Compound; Case; Method; Remark; QCC C_Q for In-115 [MHz]; Asymmetry parameter η of the electric field gradient tensor
amorphous InGaZnO4 quenched at 3 K/ps; "In atom (bonded to 6 O; 2.61 Å from the defect) at interstitial H (charge +1; as a hydroxyl; nearest metals In at 2.6 Å, Zn at 2.6 Å, In at 2.6 Å, Ga at 2.7 Å and Zn at 2.9 Å)"; r²SCAN; "such values missed their lab check, which had only other elements; a learned potential made the glass; includes a lasting rearrangement of the glass"; -180; 0.74